Within r2SCAN+rVV10, HoTe3 (Cmcm) is found to have a real part ε1 of the complex permittivity for 633 nm light of -3.4 and an imaginary part of the dielectric function at 633 nm of 2.7.

NbPt9Al2 (P4/mmm) was studied in r²SCAN, where its real part ε1 of the complex permittivity for 633 nm light equals 14 and its imaginary part of the dielectric function at 633 nm equals 38.